Simulation summary

GaAlPAs (space group R3m) (uniaxial strain ∥ [0001]: -2%) was studied in r²SCAN, where its ⟨ε_⊥⟩ equals 0.397 %.